{"compound": "TlVCl4", "space_group": "I41/amd", "method": "r2SCAN+U+rVV10", "energy above hull (E_hull) [meV per atom]": 122, "crystallographic density Dx [g/cc]": 3.35, "spin-orbit-corrected formation energy per atom [eV per atom]": -1.261}